Calculated properties

Crystal	Space group	System	Theory	Result
ordered Hg0.2Zn0.8Te	No. 156	-	Stillinger-Weber (force field)	lowest optical phonon at the zone centre (negative if imaginary) 14.83 cm⁻¹
distrontium stannate (Sr2SnO4)	No. 11	4 GPa	MACE-MPA-0 (machine-learned potential)	volume 17.2 Å³ per atom
Ti4GaC2As	No. 187	-	PET-OMAD-S (machine-learned potential)	elastic constant C44 121.5 GPa; Poisson's ratio (Hill average) 0.234; longitudinal speed of sound in a polycrystal 6.962 km/s; transverse speed of sound in a polycrystal 4.104 km/s; elastic Debye temperature 573.8 K
YGa3N4	I-42m	on the lattice of InGa3N4	DFT-PBEsol	computed smallest direct gap 2.252 eV